Simulation summary

Na2PbCdCl6 [R3] (+1.5% [1-100] uniaxial strain, lateral dimensions fixed) was studied in HSE12, where its calculated smallest direct gap equals 5.132 eV.
NbTaV [Imma] was studied in PBEsol, where its bulk modulus equals 196 GPa.
Within r2SCAN+D3(BJ), Al4TeSe2S [Pm] is found to have a density of 3.397 g/cm³, a mean distance to the nearest neighbour of 2.423 Å, a lattice constant a of 6.525 Å, a lattice constant b of 3.787 Å, a lattice constant c of 8.694 Å and a β of the conventional cell of 104.5 °.
Within r2SCAN+D3(BJ), ZrTi2Se6 [R-3] (+3% biaxial strain in the (0001) plane) is found to have an energy relative to the unstrained cell of 16.87 meV/atom and a mean in-plane stress, positive in tension of 3.814 GPa.
Within DD-r2SCANH, Mg2Zn2SeTe3 [Cm] is found to have a calculated smallest direct gap of 2.703 eV.
Ta5Au [C2/m] was studied in r2SCAN, where its density equals 17.08 g/cm³, its mean distance to the nearest neighbour equals 2.838 Å, its lattice constant a equals 10.26 Å, its lattice constant b equals 3.471 Å, its lattice constant c equals 6.350 Å and its β of the conventional cell equals 108.6 °.
Ga2MoWO8F2 [P-4m2] (+0.8% uniaxial deformation along [100]) was studied in r2SCAN (remark: without LO-TO splitting), where its highest zone-center phonon frequency equals 1020 cm⁻¹.
Within r2SCAN, SrRh2B2 [Fddd] is found to have a density of states within about 0.2 eV of the Fermi level of 0.189 states/eV per atom.
PtRh3 [Pmm2] was studied in r2SCAN+SOC, where its density of states within about 0.2 eV of the Fermi level equals 1.765 states/eV per atom and its mean Fermi velocity equals 2.981 10⁵ m/s.
Ta2InAl [I-4m2] (on the lattice of Zr2InAl) was studied in HSE06, where its calculated band gap equals 0.00 eV.
SiGe3O8 [P-4] was studied in LDA (remark: without LO-TO splitting), where its highest zone-center phonon frequency equals 986 cm⁻¹.
AgIn2AsTe2 [I-4m2] was studied in HSE06, where its calculated band gap equals 0.48 eV.
Within HSE06, GeS2 (germanium(IV) sulfide) [P3_121] (remark: without LO-TO splitting) is found to have a highest zone-center phonon frequency of 420 cm⁻¹.
Within HSE06, BaAu2SiTe3Se [P1] (+0.8% uniaxial deformation along [100]) is found to have a calculated band gap of 1.43 eV.
MgPd5 [Cmmm] (pressurized to 3 GPa) was studied in PET-OMat-S (machine-learned potential), where its lowest optical phonon at the zone centre (negative if imaginary) equals 117.7 cm⁻¹.
Sc2InYN4 [P4mm] was studied in PBEsol, where its volume equals 12.4 Å³ per atom.